Computed values

At the PBE level, MgGeO3 ilmenite shows an elastic stiffness constant C33 of 275.8 GPa, an elastic stiffness constant C44 of 76.03 GPa, a ν_VRH of 0.263, a polycrystalline P-wave velocity of 7.753 km s⁻¹, a polycrystalline transverse sound velocity of 4.397 km s⁻¹ and a Debye characteristic temperature from elastic data of 673.5 K. Experimentally, it has a longitudinal speed of sound of 7.97 km/s (ilmenite structure, polycrystal) and a transverse speed of sound of 4.21 km/s (ilmenite structure, polycrystal). At the PBEsol level, ordered Ga0.5Al0.5P in P3m1 shows an elastic stiffness constant C33 of 180.5 GPa, an elastic stiffness constant C44 of 38.47 GPa, a ν_VRH of 0.266, a calculated Vickers hardness (empirical relation) of 7.200 GPa, a polycrystalline P-wave velocity of 6.786 km s⁻¹ and a polycrystalline transverse sound velocity of 3.833 km s⁻¹. According to PBE, YGa2N3 in P-3m1 has an elastic stiffness constant C33 of 369.2 GPa, an elastic stiffness constant C44 of 73.60 GPa, a ν_VRH of 0.321, a polycrystalline P-wave velocity of 6.439 km s⁻¹, a polycrystalline transverse sound velocity of 3.305 km s⁻¹ and a Debye characteristic temperature from elastic data of 489.4 K. According to PBE, In2GaAlS6 in P-6m2 has an elastic stiffness constant C33 of 136.7 GPa, an elastic stiffness constant C44 of 37.78 GPa, a ν_VRH of 0.327, a polycrystalline P-wave velocity of 5.305 km s⁻¹, a polycrystalline transverse sound velocity of 2.691 km s⁻¹ and a Debye characteristic temperature from elastic data of 323.2 K.